Simulation summary

Calculations on YZr2N3 in P-3m1 (spin-orbit: if heavy) with isotropic Eliashberg theory in r2SCAN yield a superconducting T_c within the isotropic approximation to Eliashberg theory of 6.2 K.